r2SCAN shifted to the HSE06 gap predicts that anhydrous magnesium perchlorate (Mg(ClO4)2) (space group P21/c) has a refractive index along a* (λ = 589 nm) of 1.59, a real part of the refractive index for E ∥ b at 589 nm of 1.59 and a refractive index for 589 nm light polarised parallel to the c-axis of 1.61.

r²SCAN predicts that Ba2Ag (space group C2/m) has a worst-axis ρ_0λ of 39.3 ×10⁻¹⁶ Ω m² and a transport spin polarization P_t of -1 %.